Computed values

With SevenNet-l3i5 (machine-learned potential), we obtain for the (10-11) facet of Ga2BaGe2 [P-3m1, No. 164] (13.4 Å thin film) a specific surface energy of 0.34 J m⁻².

With DFT (LDA), we obtain for a neutral vacancy on the selenium sublattice (V_Se) (next to 1 Sn and 2 Ti) in a sheet of SnTi2ZrSe8 (24-atom supercell) (remark: doubtful) an ionization potential of 5.97 eV.

With r2SCAN+rVV10, we obtain for ordered Sn0.5Ge0.5B2O3F2 [Cm, No. 8] a formation energy of -2.54 eV atom⁻¹.

Calculations on the (010) facet of Ir2Ba2BGe2 [C2/m, No. 12] (6.4 Å thin film) with PET-OMAD-S (machine-learned potential) yield a specific surface energy of 1.14 J m⁻².